{"formula": "ordered Sn0.5Ge0.5I2F2", "sg": "Cmmm", "xc": "r²SCAN+rVV10", "volume [Å³/atom]": 26.9}